Simulation summary

rVV10 run on trifluorosilane [Cmc21, orthorhombic], at 3 GPa (remark: without LO-TO splitting) finished: highest phonon wavenumber at q = 0 (without LO–TO splitting) = 2369 cm^-1